Formula & Symmetry & System & Functional & Remark & Result \\
\hline
ZnAl2GeN4 & I-42m & - & hybrid DFT (HSE06) & - & calculated VBM–CBM gap 4.23 eV \\
MgWRuOs & F-43m & (210) surface & DFT (r2SCAN) & - & γ$_{surf}$ 3.11 J/m² \\
SrPtSb (11$\bar{2}$2) & P$\bar{6}$m2, hexagonal & - & DFT (r2SCAN) & - & γ$_{surf}$ 0.77 J/m² \\
CsCaSb & P4/nmm & - & r2SCAN+rVV10 & - & magnetization M 0.00 μB/atom \\
Al$_{3}$SbI$_{6}$ & Cm, monoclinic & - & hybrid DFT (HSE06) & - & calculated VBM–CBM gap 2.04 eV \\
Pt3Ga2GeSi3 & Pcca & (121) surface & DFT (r2SCAN) & - & γ$_{surf}$ 0.97 J/m² \\
CaTeO$_{4}$ & P2/c, monoclinic & neutral oxygen vacancy, O-rich & DFT (r2SCAN) & - & defect formation energy 1.86 eV \\
SiTeS & P$\bar{1}$, triclinic & - & r2SCAN+D4 & - & magnetization M 0.00 μB/atom \\
TlBiO$_{2}$ & C2/c, monoclinic & - & DFT (r2SCAN) & - & magnetization M 0.00 μB/atom \\
SrZrN$_{2}$ & P4/nmm, tetragonal & - & DFT (r2SCAN) & - & formation energy -1.56 eV per atom \\
Cs2HgSnS4 & C2/m & - & r2SCAN+rVV10 & - & G-modulus 5 GPa; elastic modulus 14 GPa \\
perovskite SrHfS$_{3}$ & Pnma, orthorhombic & - & r2SCAN+rVV10 & - & magnetization M 0.00 μB/atom \\
Li2ZnGeSe4 & I-4 & - & the study of doping limits (r2SCAN+rVV10, against HSE06's band edges) & - & p-type Fermi level limit above E$_{v}$ 0.60 eV; n-type dopability limit below the conduction-band minimum (CBM) 0.99 eV; lower of the n-type and p-type doping limits 0.60 eV \\
La6Sc4Ga3Al2BO24 & I-42d & - & hybrid DFT (HSE06) & - & calculated smallest direct gap 4.68 eV; calculated band gap including spin-orbit coupling 4.68 eV; calculated density 5.43 g/cm³; energy relative to the most stable decomposition products 48 meV atom⁻¹ \\
UReB$_{4}$ & P2/m, monoclinic & - & DFT (r2SCAN) & - & compression modulus 247 GPa \\
Ba$_{3}$SrZr$_{2}$Nb$_{2}$O$_{12}$ & P$\bar{3}$, trigonal & neutral zirconium vacancy & DFT (r2SCAN) & - & vacancy-induced change in total magnetic moment 0.00 μB \\
KCdP & P6$_{3}$/mmc, hexagonal & neutral cadmium vacancy, Cd-rich & DFT (r2SCAN) & - & defect formation energy 2.27 eV \\
Mo$_{7}$Se$_{8}$ (10$\bar{1}$1) & P3$_{1}$, trigonal & - & DFT (r2SCAN) & on the second side of (10−11), with the saddle 0.43 eV below the gas & r2SCAN activation energy for NH$_{3}$ dissociation from the gas phase 0.00 eV \\
NaLi$_{4}$Mg$_{4}$Zn$_{5}$BeAl$_{5}$Te$_{20}$ (1 2 2) & I$\bar{4}$, tetragonal & - & DFT (r2SCAN) & - & γ$_{surf}$ 0.36 J/m² \\
Cs$_{4}$BaCaH$_{8}$ & Cmmm, orthorhombic & - & DFT (r2SCAN) & - & static ε$_{r}$ 11.7 \\
TiNiTeO₆ & P312, #149 & - & hybrid DFT (HSE06) & - & largest site-resolved magnetic moment 1.77 μB; μ$_{0M}$ 0.00 T; energy by which FM order is favored over the best competing order -4 meV per magnetic atom \\
Co$_{2}$NiSn$_{3}$ & P6/mmm, hexagonal & - & DFT (r2SCAN) & - & volume 17.1 Å3/atom \\
Na9Ti3AlAs8 & P1 & - & r2SCAN+rVV10 & - & volume 24.3 Å3/atom \\
NdMgAlGeTe$_{2}$ & R$\bar{3}$m, rhombohedral & - & DFT (r2SCAN) & - & volume 28.2 Å3/atom \\
TbGeSe3 & P21/c & - & r2SCAN+D4 & - & energy of exfoliation 31.2 meV/Å^2; non-dispersion part of the exfoliation energy 16.1 meV/Å^2 \\
ThMnCu$_{4}$ & F$\bar{4}$3m, cubic & - & DFT (r2SCAN) & - & energy relative to the most stable decomposition products 41 meV atom⁻¹; DOS(E$_{F}$) 0.53 per eV per atom \\
Pb$_{17}$BiTi$_{6}$O$_{36}$ & Cm, monoclinic & - & hybrid DFT (HSE06) & - & calculated VBM–CBM gap 1.16 eV \\
Ruddlesden-Popper Ba$_{2}$SnO$_{4}$ & - & - & r2SCAN+rVV10 & - & magnetization M 0.00 μB/atom \\
LiInSe$_{2}$ (1 1 3) & P$\bar{4}$m2, tetragonal & - & r2SCAN+rVV10 & - & γ$_{surf}$ 0.59 J/m² \\
Li$_{3}$Ti$_{8}$N$_{12}$ & Cmmm, orthorhombic & - & DFT (r2SCAN) & - & formation energy -1.53 eV per atom \\
Sc$_{6}$Fe$_{2}$Al & Immm, orthorhombic & - & DFT (r2SCAN) & - & specific surface energy of the easiest face in its most favourable termination 1.16 J/m²; WF of the most easily formed facet in its most stable termination 3.40 eV \\
HfTi$_{7}$N$_{8}$ & Fm$\bar{3}$m, cubic & - & DFT (r2SCAN) & - & volume 9.8 Å3/atom \\